According to HSE06 ΔSCF on r2SCAN geometries, an In atom (neighbours O at 2.08, 2.13, 2.14, 2.20 and 2.24 Å; nearest metal Zn at 2.88 Å) in amorphous In-Zn oxide (In:Zn = 1:2) (defect-free, quenched sample 2) (remark: not checked against measurements; a learned potential made the glass) has a core-level In 3d binding-energy shift (relative to its element's mean in the defect-free film) of 0.13 eV.
According to LAK ΔSCF on r2SCAN geometries, an In atom (neighbours O at 2.08, 2.14, 2.21, 2.26 and 2.28 Å; H at 1.89 Å; nearest metal Zn at 3.02 Å; 1.89 Å from the defect) at an O vacancy holding two H (charge 0; as two H on metals; the missing O was bonded to 3 In and 1 Zn; nearest metals Zn at 1.9 Å, In at 2.2 Å, In at 2.2 Å, In at 2.3 Å and Zn at 3.0 Å) in amorphous-phase InGaZnO₄ (remark: not checked against measurements; a learned potential made the glass) has a core-level In 3d binding-energy shift (relative to its element's mean in the defect-free film) of -0.07 eV.
According to HSE06 ΔSCF on r2SCAN geometries, an In atom (neighbours O at 2.05, 2.07, 2.14, 2.17 and 2.32 Å; nearest metal Ga at 3.02 Å; 2.72 Å from the defect) at interstitial H (charge +1; as a hydroxyl; nearest metals Zn at 2.3 Å, Zn at 2.4 Å, In at 2.7 Å, In at 2.8 Å and Ga at 2.9 Å) in a-InGaZnO (In:Ga:Zn = 4:2:3) (remark: not checked against measurements; a learned potential made the glass; the structure isn't a minimum in HSE06; includes a lasting rearrangement of the glass; without the cell's charged background, about 0.2 eV higher per unit of positive charge) has a core-level In 3d binding-energy shift (relative to its element's mean in the defect-free film) of 0.35 eV.
According to r2SCAN ΔSCF, an In atom (neighbours O at 2.03, 2.17, 2.26 and 2.32 Å; H at 1.76 Å; nearest metal Zn at 3.38 Å; 1.76 Å from the defect) at an O vacancy holding one H (charge -1; as H on metal; the missing O was bonded to 2 In, 1 Ga and 1 Zn; nearest metals In at 2.0 Å, Zn at 2.0 Å, Ga at 2.5 Å, In at 2.6 Å and Zn at 3.1 Å) in a-InGaZnO (In:Ga:Zn = 1:3:6) (remark: not checked against measurements; a learned potential made the glass; the structure isn't a minimum in HSE06; metals trap two of the electrons, and in HSE06 such forms are almost never as stable as charge +1; includes a lasting rearrangement of the glass; without the cell's charged background, about 0.2 eV higher per unit of positive charge) has a core-level In 3d binding-energy shift (relative to its element's mean in the defect-free film) of 0.12 eV.
According to PBEsol ΔSCF on r2SCAN geometries, interstitial P in zinc-blende InP (charge -1, atom: In with 4 P at 2.46 to 2.59 Å, 2.5 Å from the defect) (remark: such values missed their lab check, which had only other elements; one k-point can split like atoms by about 0.3 eV) has a core-level In 3d binding-energy shift (relative to the perfect crystal) of -0.56 eV.
According to PBEsol ΔSCF on r2SCAN geometries, In on the Zn site adjacent to the Zn vacancy in wurtzite ZnO (charge -1, atom: In with 4 O at 1.99 to 2.20 Å, part of the defect) (remark: such values missed their lab check, which had only other elements) has a core-level In 3d binding-energy shift (relative to In on Zn's site at charge +1) of -1.00 eV.
According to LAK ΔSCF on r2SCAN geometries, an In atom (neighbours O at 2.03, 2.09, 2.11, 2.26 and 2.28 Å; nearest metal In at 2.99 Å; 2.39 Å from the defect) at interstitial H (charge +1; as a hydroxyl; nearest metals In at 2.4 Å, Zn at 2.5 Å, In at 2.6 Å, Zn at 2.9 Å and In at 3.2 Å) in amorphous In-Zn mixed oxide with a molar In-to-Zn ratio of 5:1 (remark: not checked against measurements; a learned potential made the glass; without the cell's charged background, about 0.2 eV higher per unit of positive charge) has a core-level In 3d binding-energy shift (relative to its element's mean in the defect-free film) of 0.27 eV.
At the HSE06 ΔSCF on r2SCAN geometries level, an In atom (with a share of the trapped electrons; neighbours O at 2.14, 2.24, 2.37, 2.41 and 2.47 Å; nearest metal In at 2.72 Å; 2.52 Å from the defect) at an O vacancy holding one H (charge -1; as H on metal; the missing O was bonded to 2 In and 2 Ga; nearest metals Ga at 1.9 Å, Ga at 2.4 Å, In at 2.5 Å, In at 2.6 Å and In at 2.7 Å) in amorphous In-Ga oxide (In:Ga = 1:2) (remark: not checked against measurements; a learned potential made the glass; metals trap two of the electrons, and in HSE06 such forms are almost never as stable as charge +1; without the cell's charged background, about 0.2 eV higher per unit of positive charge) shows a core-level In 3d binding-energy shift (relative to its element's mean in the defect-free film) of 0.05 eV.
At the LAK ΔSCF on r2SCAN geometries level, an In atom (with a share of the trapped electrons; neighbours O at 2.17, 2.25, 2.26 and 2.33 Å; nearest metal In at 3.12 Å; 1.92 Å from the defect) at an O vacancy (charge 0; the missing O was bonded to 3 In; nearest metals In at 1.9 Å, In at 2.4 Å, In at 3.1 Å, In at 3.7 Å and In at 3.8 Å) in amorphous-phase In₂O₃ (remark: not checked against measurements; a learned potential made the glass; the structure isn't a minimum in HSE06; it may ionize in a larger cell; includes a lasting rearrangement of the glass) shows a core-level In 3d binding-energy shift (relative to its element's mean in the defect-free film) of -0.46 eV.
At the HSE06 ΔSCF on r2SCAN geometries level, an In atom (neighbours O at 2.08, 2.08, 2.12 and 2.14 Å; H at 1.82 Å; nearest metal Zn at 3.28 Å; 1.82 Å from the defect) at an O vacancy holding one H (charge +1; as H on metal; the missing O was bonded to 3 In; nearest metals In at 2.1 Å, In at 2.1 Å, In at 2.1 Å, Ga at 3.5 Å and In at 3.8 Å) in a-InGaZnO (In:Ga:Zn = 3:1:1) (remark: not checked against measurements; a learned potential made the glass; without the cell's charged background, about 0.2 eV higher per unit of positive charge) shows a core-level In 3d binding-energy shift (relative to its element's mean in the defect-free film) of 0.30 eV.
According to LAK ΔSCF on r2SCAN geometries, an In atom (with a share of the trapped electrons; neighbours O at 2.08, 2.20 and 2.32 Å; nearest metal Zn at 2.61 Å; 1.65 Å from the defect) at an O vacancy (charge 0; the missing O was bonded to 2 In and 2 Zn; nearest metals Zn at 1.6 Å, In at 1.7 Å, In at 2.4 Å, Zn at 2.4 Å and Zn at 3.7 Å) in a-InGaZnO (In:Ga:Zn = 2:1:3) (remark: not checked against measurements; a learned potential made the glass) has a core-level In 3d binding-energy shift (relative to its element's mean in the defect-free film) of -0.77 eV.
At the r2SCAN ΔSCF level, an In atom (with a share of the trapped electrons; neighbours O at 2.11, 2.15, 2.16, 2.25 and 2.35 Å; nearest metal In at 2.72 Å; 3.14 Å from the defect) at interstitial H (charge -1; as a hydroxyl; nearest metals In at 2.6 Å, In at 2.6 Å, In at 2.6 Å, In at 2.8 Å and In at 3.1 Å) in amorphous In-Ga mixed oxide with a molar In-to-Ga ratio of 3:1 (remark: not checked against measurements; a learned potential made the glass; it may ionize in a larger cell; metals trap two of the electrons, and in HSE06 such forms are almost never as stable as charge +1; includes a lasting rearrangement of the glass; without the cell's charged background, about 0.2 eV higher per unit of positive charge) shows a core-level In 3d binding-energy shift (relative to its element's mean in the defect-free film) of -0.92 eV.
According to r2SCAN ΔSCF, an In atom (with a share of the trapped electrons; neighbours O at 2.10, 2.25, 2.27 and 2.29 Å; nearest metal Ga at 2.88 Å; 1.88 Å from the defect) at an O vacancy (charge 0; the missing O was bonded to 2 In and 2 Ga; nearest metals In at 1.9 Å, Ga at 2.2 Å, In at 2.3 Å, Ga at 2.4 Å and In at 2.9 Å) in a-InGaZnO (In:Ga:Zn = 3:2:1) (remark: not checked against measurements; a learned potential made the glass) has a core-level In 3d binding-energy shift (relative to its element's mean in the defect-free film) of -0.70 eV.
According to r2SCAN ΔSCF, an In atom (neighbours O at 2.06, 2.11, 2.12, 2.16 and 2.28 Å; nearest metal In at 3.09 Å) in amorphous In-Ga-Zn oxide (In:Ga:Zn = 10:1:1) (defect-free, quenched sample 1) (remark: not checked against measurements; a learned potential made the glass) has a core-level In 3d binding-energy shift (relative to its element's mean in the defect-free film) of 0.07 eV.
At the HSE06 ΔSCF level, an In atom (bonded to 1 N at 2.12 Å and 5 O at 2.13 to 2.31 Å; bonded to the added N; 1.8 Å into the amorphous InGaZnO4 from the interface) at N on O's site with added H (charge 0; 0.6 Å into the amorphous InGaZnO4 from the interface) in a stack of a-SiO₂/a-InGaZnO₄ stack (model 2) (remark: atoms' shifts narrowly missed their lab check; one small model of the interface) shows a core-level In 3d binding-energy shift (relative to the same atom without the defect) of -0.11 eV.
At the r2SCAN ΔSCF on HSE06 geometries level, an In atom (bonded to 4 O at 2.07 to 2.29 Å and 1 N at 2.14 Å; bonded to the added N; 1.1 Å into the amorphous InGaZnO4 from the interface) at an O vacancy with added N (charge -1; 2.5 Å into the amorphous InGaZnO4 from the interface) in a stack of all-amorphous Al₂O₃-on-InGaZnO₄ stack (remark: atoms' shifts narrowly missed their lab check; one small model of the interface; includes a wider rearrangement of the stack) shows a core-level In 3d binding-energy shift (relative to the same atom without the defect) of -0.70 eV.
At the HSE06 ΔSCF on r2SCAN geometries level, the metal atom (of those within 4 Å) whose 1s level changes most at an O vacancy (charge +2) in a-InGaZnO (In:Ga:Zn = 5:1:6) (remark: not checked against measurements; a learned potential made the glass; without the cell's charged background, about 0.2 eV higher per unit of positive charge; some sites aren't minima in HSE06; some sites include a lasting rearrangement of the glass) shows a core-level In 3d binding-energy shift (relative to its element's mean in the defect-free film, mean over 8 sites where that is In) of 0.39 eV, a core-level In 3d binding-energy shift (relative to its element's mean in the defect-free film, lowest of 8 sites where that is In) of 0.07 eV, a core-level In 3d binding-energy shift (relative to its element's mean in the defect-free film, highest of 8 sites where that is In) of 0.70 eV, a core-level In 3d binding-energy shift (relative to its element's mean in the defect-free film, mean over the 4 sites where it's bonded to 4 O) of 0.48 eV and a core-level In 3d binding-energy shift (relative to its element's mean in the defect-free film, mean over the 3 sites where it's bonded to 5 O) of 0.35 eV.
According to LAK ΔSCF on r2SCAN geometries, an In atom (with a share of the trapped electrons; neighbours O at 2.13, 2.21, 2.25, 2.37 and 2.45 Å; nearest metal Ga at 2.59 Å; 3.74 Å from the defect) at interstitial H (charge -1; as a hydroxyl; nearest metals Zn at 2.3 Å, Zn at 2.4 Å, Ga at 2.7 Å, Zn at 2.7 Å and Ga at 2.7 Å) in a-InGaZnO (In:Ga:Zn = 2:2:1) (remark: not checked against measurements; a learned potential made the glass; the structure isn't a minimum in HSE06; metals trap two of the electrons, and in HSE06 such forms are almost never as stable as charge +1; without the cell's charged background, about 0.2 eV higher per unit of positive charge) has a core-level In 3d binding-energy shift (relative to its element's mean in the defect-free film) of -0.44 eV.
According to LAK ΔSCF on r2SCAN geometries, an In atom (neighbours O at 2.09, 2.13, 2.22, 2.22, 2.26 and 2.26 Å; nearest metal Zn at 3.13 Å) in a-InGaZnO (In:Ga:Zn = 1:1:2) (defect-free, quenched sample 2) (remark: not checked against measurements; a learned potential made the glass) has a core-level In 3d binding-energy shift (relative to its element's mean in the defect-free film) of -0.28 eV.
At the r2SCAN ΔSCF level, an In atom (with a share of the trapped electrons; neighbours O at 2.15, 2.19, 2.23, 2.36 and 2.64 Å; nearest metal In at 3.07 Å; 3.87 Å from the defect) at interstitial H (charge -1; as a hydroxyl; nearest metals Ga at 2.5 Å, Ga at 2.6 Å, In at 2.8 Å, Ga at 3.1 Å and Ga at 3.1 Å) in a-InGaZnO (In:Ga:Zn = 2:1:1) (remark: not checked against measurements; a learned potential made the glass; it may ionize in a larger cell; metals trap two of the electrons, and in HSE06 such forms are almost never as stable as charge +1; includes a lasting rearrangement of the glass; without the cell's charged background, about 0.2 eV higher per unit of positive charge) shows a core-level In 3d binding-energy shift (relative to its element's mean in the defect-free film) of -0.44 eV.
According to r2SCAN ΔSCF, an In atom (neighbours O at 2.18, 2.24 and 2.29 Å; H at 1.86 Å; nearest metal Zn at 2.68 Å; 1.86 Å from the defect) at an O vacancy holding one H (charge -1; as H on metal; the missing O was bonded to 2 In, 1 Ga and 1 Zn; nearest metals In at 2.0 Å, In at 2.2 Å, Ga at 2.2 Å, Zn at 2.3 Å and Ga at 3.5 Å) in a-InGaZnO (In:Ga:Zn = 1:3:2) (remark: not checked against measurements; a learned potential made the glass; metals trap two of the electrons, and in HSE06 such forms are almost never as stable as charge +1; without the cell's charged background, about 0.2 eV higher per unit of positive charge) has a core-level In 3d binding-energy shift (relative to its element's mean in the defect-free film) of 0.16 eV.
According to LAK ΔSCF on r2SCAN geometries, an In atom (with a share of the trapped electrons; neighbours O at 2.15, 2.17 and 2.18 Å; H at 2.43 Å; nearest metal Ga at 2.68 Å; 1.63 Å from the defect) at an O vacancy holding one H (charge -1; as H on metal; the missing O was bonded to 1 In and 2 Ga; nearest metals In at 1.6 Å, Ga at 1.7 Å, Ga at 2.0 Å, Zn at 3.4 Å and In at 3.8 Å) in a-InGaZnO (In:Ga:Zn = 1:2:1) (remark: not checked against measurements; a learned potential made the glass; metals trap two of the electrons, and in HSE06 such forms are almost never as stable as charge +1; without the cell's charged background, about 0.2 eV higher per unit of positive charge) has a core-level In 3d binding-energy shift (relative to its element's mean in the defect-free film) of -0.43 eV.
At the r2SCAN ΔSCF level, an In atom (neighbours O at 2.05, 2.05, 2.23 and 2.32 Å; H at 1.86 Å; nearest metal In at 3.14 Å; 1.86 Å from the defect) at an O vacancy holding two H (charge +2; as one H on metal and a hydroxyl; the missing O was bonded to 4 In; nearest metals In at 2.1 Å, In at 2.2 Å, In at 2.3 Å, In at 2.7 Å and In at 3.6 Å) in amorphous In-Ga-Zn oxide (In:Ga:Zn = 4:1:1) (remark: not checked against measurements; a learned potential made the glass; includes a lasting rearrangement of the glass; without the cell's charged background, about 0.2 eV higher per unit of positive charge) shows a core-level In 3d binding-energy shift (relative to its element's mean in the defect-free film) of 0.45 eV.
At the r2SCAN ΔSCF level, an In atom (with a share of the trapped electrons; neighbours O at 2.15, 2.18 and 2.46 Å; nearest metal In at 2.81 Å; 2.0 Å from the defect) at an O vacancy (charge 0; the missing O was bonded to 2 In and 2 Zn; nearest metals In at 2.0 Å, In at 2.2 Å, Zn at 2.6 Å, Zn at 3.1 Å and In at 3.7 Å) in amorphous In-Ga-Zn oxide (In:Ga:Zn = 2:1:2) (remark: not checked against measurements; a learned potential made the glass; it may ionize in a larger cell) shows a core-level In 3d binding-energy shift (relative to its element's mean in the defect-free film) of -0.55 eV.
At the r2SCAN ΔSCF level, an In atom (neighbours O at 2.11, 2.20, 2.22, 2.25 and 2.32 Å; H at 1.89 Å; nearest metal In at 3.12 Å; 1.89 Å from the defect) at an O vacancy holding two H (charge +2; as one H on metal and a hydroxyl; the missing O was bonded to 3 In and 1 Zn; nearest metals In at 2.0 Å, In at 2.5 Å, In at 2.6 Å, Zn at 2.6 Å and In at 3.6 Å) in amorphous In-Ga-Zn oxide (In:Ga:Zn = 5:1:3) (remark: not checked against measurements; a learned potential made the glass; without the cell's charged background, about 0.2 eV higher per unit of positive charge) shows a core-level In 3d binding-energy shift (relative to its element's mean in the defect-free film) of 0.01 eV.
According to HSE06 ΔSCF on r2SCAN geometries, an In atom (neighbours O at 2.09, 2.13, 2.15 and 2.15 Å; H at 1.83 Å; nearest metal Ga at 3.25 Å; 1.83 Å from the defect) at an O vacancy holding one H (charge +1; as H on metal; the missing O was bonded to 2 In and 1 Ga; nearest metals Ga at 1.9 Å, In at 2.0 Å, In at 2.1 Å, Ga at 3.4 Å and In at 3.6 Å) in amorphous In-Ga mixed oxide with a molar In-to-Ga ratio of 2:1 (remark: not checked against measurements; a learned potential made the glass; without the cell's charged background, about 0.2 eV higher per unit of positive charge) has a core-level In 3d binding-energy shift (relative to its element's mean in the defect-free film) of 0.10 eV.
At the PBEsol ΔSCF on HSE06 geometries level, an In atom (bonded to 5 O at 2.06 to 2.38 Å; 2.5 Å from the defect's centre; 0.9 Å into the bixbyite In2O3 from the interface) at an O vacancy (charge +2; 1.2 Å into the amorphous Al2O3 from the interface) in a stack of amorphous Al₂O₃ film on bixbyite-phase In₂O₃(001) (remark: atoms' shifts narrowly missed their lab check; one small model of the interface) shows a core-level In 3d binding-energy shift (relative to the same atom without the defect) of 0.93 eV, an initial-state part of the In 3d shift (relative to the same atom without the defect) of 0.94 eV and a final-state (screening) part of the In 3d shift (relative to the same atom without the defect) of -0.01 eV.
At the LAK ΔSCF on r2SCAN geometries level, an In atom (with a share of the trapped electrons; neighbours O at 2.11, 2.16 and 2.21 Å; nearest metal Ga at 2.68 Å; 3.5 Å from the defect) at interstitial H (charge -1; as a hydroxyl; nearest metals Ga at 2.4 Å, In at 2.6 Å, Ga at 2.6 Å, In at 3.0 Å and Zn at 3.1 Å) in amorphous In-Ga-Zn oxide (In:Ga:Zn = 2:3:1) (remark: not checked against measurements; a learned potential made the glass; metals trap two of the electrons, and in HSE06 such forms are almost never as stable as charge +1; without the cell's charged background, about 0.2 eV higher per unit of positive charge) shows a core-level In 3d binding-energy shift (relative to its element's mean in the defect-free film) of -0.38 eV.
According to HSE06 ΔSCF on r2SCAN geometries, an In atom (with a share of the trapped electrons; neighbours O at 2.11, 2.18 and 2.29 Å; nearest metal Zn at 2.67 Å; 4.36 Å from the defect) at interstitial H (charge -1; as a hydroxyl; nearest metals Ga at 2.3 Å, In at 2.7 Å, In at 2.7 Å, Zn at 3.1 Å and In at 3.2 Å) in a-InGaZnO (In:Ga:Zn = 3:1:2) (remark: not checked against measurements; a learned potential made the glass; metals trap two of the electrons, and in HSE06 such forms are almost never as stable as charge +1; includes a lasting rearrangement of the glass; without the cell's charged background, about 0.2 eV higher per unit of positive charge) has a core-level In 3d binding-energy shift (relative to its element's mean in the defect-free film) of -0.36 eV.
At the LAK ΔSCF on r2SCAN geometries level, an In atom (neighbours O at 2.04, 2.07, 2.10, 2.16 and 2.27 Å; nearest metal In at 3.09 Å; 3.1 Å from the defect) at interstitial H (charge +1; as a hydroxyl; nearest metals Ga at 2.4 Å, In at 2.7 Å, Ga at 2.8 Å, In at 2.9 Å and In at 3.1 Å) in amorphous In-Ga oxide (In:Ga = 1:1) (remark: not checked against measurements; a learned potential made the glass; includes a lasting rearrangement of the glass; without the cell's charged background, about 0.2 eV higher per unit of positive charge) shows a core-level In 3d binding-energy shift (relative to its element's mean in the defect-free film) of 0.54 eV.
According to r2SCAN ΔSCF on HSE06 geometries, an In atom (bonded to 4 As at 2.62 Å; 6.6 Å into the In0.5Al0.5As from the interface) in a stack of In₀.₅Al₀.₅As coherently grown on (001)-oriented In₀.₅Ga₀.₅As (remark: atoms' shifts narrowly missed their lab check; one small model of the interface; the alloy is an ordered stand-in; includes this model's interface dipole) has a core-level In 3d binding-energy shift (relative to the mean line inside the In0.5Ga0.5As) of 0.09 eV.